First-principles data

* Mg<sub>2</sub>VO<sub>4</sub> in Fd-3m, Cl<sub>O</sub>, on 1 of 16 sublattice sites: r2SCAN-L average DOS within approximately ±0.4 eV of the Fermi level 0.324 states/eV per atom, spin polarisation of the electronic states near the Fermi level 99.81 %, net spin magnetisation per cell 5 μ_B, maximum local spin moment 1.673 μ_B
* Mg<sub>4</sub>Ag<sub>3</sub>Ge in R-3m, neutral v<sub>Mg</sub> (14-fold site), cell size N<sub>atoms</sub> = 32: LDA average DOS within approximately ±0.4 eV of the Fermi level 0.286 states/eV per atom
* Ti<sub>4</sub>Nb<sub>3</sub> in P2<sub>1</sub>/m, neutral v<sub>Ti</sub> (site 2 of 4), cell size N<sub>atoms</sub> = 28: r²SCAN average DOS within approximately ±0.4 eV of the Fermi level 1.304 states/eV per atom
* Y<sub>12</sub>Ni<sub>6</sub>Sn in Im-3: LDA average DOS within approximately ±0.4 eV of the Fermi level 0.866 states/eV per atom
* Sc<sub>6</sub>CuTe<sub>2</sub> in P-62m: GGA-PBEsol average DOS within approximately ±0.4 eV of the Fermi level 1.116 states/eV per atom, G<sub>VRH</sub> 47.33 GPa, VRH Young's modulus 118.3 GPa, elastic stiffness c11 140.5 GPa, elastic stiffness c12 58.61 GPa, elastic stiffness c13 48.74 GPa
* Ta<sub>2</sub>MnIn in P4/mmm: GAM average DOS within approximately ±0.4 eV of the Fermi level 0.802 states/eV per atom
* Pt<sub>5</sub>In in P-62m, Co<sub>Pt</sub> (next to 3 In and 9 Pt), Co doping level: 6.67%: GGA-PBEsol average DOS within approximately ±0.4 eV of the Fermi level 0.962 states/eV per atom, spin polarisation of the electronic states near the Fermi level -23.88 %, net spin magnetisation per cell 3.2 μ_B, maximum local spin moment 1.977 μ_B
* A15 Nb3Al in Pm-3n, Cd substituting for Al, 12.5% Cd: HSE average DOS within approximately ±0.4 eV of the Fermi level 0.941 states/eV per atom
* Fe5Sb4 in Imm2: HSE average DOS within approximately ±0.4 eV of the Fermi level 0.328 states/eV per atom, spin polarisation of the electronic states near the Fermi level -13.07 %, maximum local spin moment 3.060 μ_B
* MgLaCuZn in F-43m, Ca<sub>Mg</sub>, on 1 of 8 sublattice sites: N12 average DOS within approximately ±0.4 eV of the Fermi level 0.621 states/eV per atom
* SrMg11Ni in P-1, neutral Ni interstitial, 26-atom cell: HSEsol average DOS within approximately ±0.4 eV of the Fermi level 0.401 states/eV per atom
* Mn<sub>3</sub>CrAl<sub>4</sub>B<sub>4</sub> in Cm: r²SCAN average DOS within approximately ±0.4 eV of the Fermi level 0.464 states/eV per atom
* Zr<sub>3</sub>PtPd<sub>2</sub>Zn<sub>3</sub> in P31m, Ag<sub>Pd</sub>, on 1 of 6 sublattice sites: r²SCAN average DOS within approximately ±0.4 eV of the Fermi level 0.667 states/eV per atom
* Co2Pd7Ni5 in P3m1, Ag substituting for Ni (site 5 of 5), 20% Ag: r²SCAN average DOS within approximately ±0.4 eV of the Fermi level 0.953 states/eV per atom, spin polarisation of the electronic states near the Fermi level -60.42 %, net spin magnetisation per cell 9.421 μ_B, maximum local spin moment 2.211 μ_B
* B2 RhAl in Pm-3m, Bi substituting for Al, 1 in 16: GGA-PBEsol average DOS within approximately ±0.4 eV of the Fermi level 0.494 states/eV per atom
* Ni<sub>3</sub>Sn in P6<sub>3</sub>/mmc, Be<sub>Sn</sub>, on 1 of 6 sublattice sites: HSE average DOS within approximately ±0.4 eV of the Fermi level 0.464 states/eV per atom
* A15 trichromium silicide: GAM average DOS within approximately ±0.4 eV of the Fermi level 0.725 states/eV per atom
* TaNb6In in Pm-3, neutral Nb-on-Ta antisite, 32-atom cell: r2SCAN+D3(BJ)-ATM average DOS within approximately ±0.4 eV of the Fermi level 0.936 states/eV per atom
* Pd<sub>3</sub>In in Pm-3m, Sc<sub>Pd</sub>, on 1 of 24 sublattice sites: HSE average DOS within approximately ±0.4 eV of the Fermi level 0.333 states/eV per atom
* FeIr<sub>7</sub> in Fm-3m, neutral H<sub>i</sub>, cell size N<sub>atoms</sub> = 32: HSE12s average DOS within approximately ±0.4 eV of the Fermi level 0.547 states/eV per atom, net spin magnetisation per cell 0.005 μ_B, maximum local spin moment 3.940 μ_B
* Zr<sub>2</sub>O in P4<sub>2</sub>/mnm: HSE average DOS within approximately ±0.4 eV of the Fermi level 0.391 states/eV per atom
* V<sub>2</sub>W<sub>3</sub>N<sub>5</sub> in Cm, neutral O<sub>i</sub>, cell size N<sub>atoms</sub> = 30: MS0 average DOS within approximately ±0.4 eV of the Fermi level 0.435 states/eV per atom
* ScTiRu<sub>6</sub>B in F-43m: r²SCAN average DOS within approximately ±0.4 eV of the Fermi level 1.137 states/eV per atom, ΔH<sub>mix</sub> relative to Sc<sub>2</sub>Ru<sub>6</sub>B (Fm-3m) and Ti<sub>2</sub>Ru<sub>6</sub>B (Fm-3m) 9.624 meV atom⁻¹
* Ba<sub>3</sub>MgY<sub>3</sub>Se<sub>8</sub> in R-3m: HSE12s average DOS within approximately ±0.4 eV of the Fermi level 0.201 states/eV per atom
* Mo<sub>3</sub>VS<sub>5</sub>Se<sub>3</sub> in P3m1: r²SCAN average DOS within approximately ±0.4 eV of the Fermi level 0.103 states/eV per atom, spin polarisation of the electronic states near the Fermi level -45.89 %, maximum local spin moment 0.955 μ_B
* Ni5Al3 in Cmmm: GGA-PBEsol average DOS within approximately ±0.4 eV of the Fermi level 0.453 states/eV per atom
* CaNi<sub>4</sub>O<sub>8</sub> in R-3m, Te<sub>Ni</sub> (site 1 of 2), on 1 of 8 sublattice sites: HSE (remark: doubtful: the run may have ended in a false, metastable or unconverged electronic or spin state) average DOS within approximately ±0.4 eV of the Fermi level 0.078 states/eV per atom, spin polarisation of the electronic states near the Fermi level 65.83 %
* ordered Ta<sub>0.5</sub>Nb<sub>1.5</sub>C in Pmn2<sub>1</sub>: r²SCAN average DOS within approximately ±0.4 eV of the Fermi level 0.310 states/eV per atom
* NbPd9Ag2 in P4/mmm: HISS average DOS within approximately ±0.4 eV of the Fermi level 0.434 states/eV per atom
* Ru<sub>9</sub>Ir<sub>7</sub> in P3m1: GGA-PBEsol average DOS within approximately ±0.4 eV of the Fermi level 0.907 states/eV per atom, G<sub>VRH</sub> 175.9 GPa, VRH Young's modulus 454.9 GPa, elastic stiffness c11 640.2 GPa, elastic stiffness c12 225.2 GPa, elastic stiffness c13 218.6 GPa
* HfZrPtTe<sub>6</sub> in P3m1, neutral v<sub>Zr</sub>, cell size N<sub>atoms</sub> = 36: HSE06+D3(BJ) average DOS within approximately ±0.4 eV of the Fermi level 0.269 states/eV per atom
* Ta3Nb2Mo2P7 in P3m1, Zr substituting for Nb (site 2 of 2), 1 in 6: r2SCAN+SOC average DOS within approximately ±0.4 eV of the Fermi level 0.327 states/eV per atom